Crystal & Case & Method & Remark & Result \\
\hline
single-layer H-MoTe2 atop a polar single layer of α-In2Se3-structured Ga2Te3 & 2×2 on √3×√3 cells, rotated by 30°, the polar layer strained to fit, as the polar layer's dipole switches from away from H-MoTe2 to toward it & HSE06 on r²SCAN+rVV10 geometries & not checked against measurements & change in the valence band offset (H-MoTe2's edge minus the polar layer's) -0.823 eV; change in the conduction band offset (H-MoTe2's edge minus the polar layer's) -0.837 eV; change in the mean electrostatic potential at H-MoTe2's atoms relative to the polar layer's 0.814 V \\
vertical stack of monolayer HfS2 (top) and polar monolayer CuInP2Se6 (bottom) & √3 × √3 R30° on 1 × 1, polar layer strained to fit, switching from the away-from-HfS2 to the toward-HfS2 dipole state & rev-vdW-DF2 with spin-orbit coupling & not checked against measurements; rough, as the gap is nearly or fully closed & shift in VB offset, HfS2 VB top minus polar-layer VB top -0.263 eV; CBO change (HfS2 minus polar layer) -0.282 eV; average ESP shift at HfS2 sites relative to polar-layer sites 0.272 V \\